Simulation summary

Crystal & Symmetry & Case & Theory & Remark & Result \\
\hline
monoclinic HfO2 & P21/c & Lu on Hf's site, charge -1, atom: Hf with 7 O at 2.03 to 2.25 Å, 3.3 Å from the defect & r2SCAN & - & ground-state Bader charge of Hf 2.65 e; change in Hf Bader charge relative to the perfect crystal -0.01 e \\
excess Hf atom in non-crystalline Ta39Al14N47 & - & starting positions at the largest voids, after relaxation, mean over sites & r2SCAN & a learned potential made the glass & Bader partial charge of hafnium at the transition state of the lowest-activation-energy hop 1.74 e; volume assigned to hafnium by Bader partitioning at the transition state of the lowest-activation-energy hop 13.9 Å3; atomic magnetic moment of Hf at the saddle of the minimum-barrier hop 0 μB; nearest-neighbor distance of Hf at the saddle point of the lowest-barrier hop 2.08 angstrom \\
hydroxylated (001) surface of anatase TiO2 with 4.7 terminal OH groups per nm² & - & Hf atom (bonded to 4 O, and to 2 O of the surface) of intact adsorbed Hf(OMe)4, coverage 0.78 × 10¹⁴ cm⁻² & r²SCAN on r²SCAN+rVV10 geometries & the real surface's full reconstruction is left out & ground-state Bader charge of Hf 2.63 e; atoms-in-molecules (AIM) charge on Hf with the core vacancy present and its charge counted 2.77 e; ΔN_Bader of the adsorbate (core-hole state minus ground state, overestimates charge transfer) 0.39 \\
H_fcc/Ru(0001) at θ_H = 1 & - & Hf atom (in C16H41HfN4, which has no bond to the surface; bonded to 4 N) of reacted Hf(NEt2)4 (turned into C16H41HfN4 (with H from the slab, with no bond to the surface)), coverage 0.63 × 10¹⁴ cm⁻² & r²SCAN on r²SCAN+rVV10 geometries & other products may be lower & ground-state Bader charge of Hf 2.29 e \\
hydroxyl-covered monoclinic ZrO2(-111) with a bridging OH density of 4.5 × 10¹⁴ cm⁻² & - & Hf atom (bonded to 4 N, and to 2 O of the surface) of intact adsorbed Hf(NMe2)4, coverage 0.75 × 10¹⁴ cm⁻² & r²SCAN on r²SCAN+rVV10 geometries & a bond of the surface opens & ground-state Bader charge of Hf 2.47 e; atoms-in-molecules (AIM) charge on Hf with the core vacancy present and its charge counted 2.48 e; ΔN_Bader of the adsorbate (core-hole state minus ground state, overestimates charge transfer) 0.29 \\
rhombohedral LaAlO3 & R-3c & Hf on Al's site next to Sr on La's site, charge 0, atom: Hf with 6 O at 2.00 to 2.03 Å, part of the defect & r2SCAN & - & ground-state Bader charge of Hf 2.52 e \\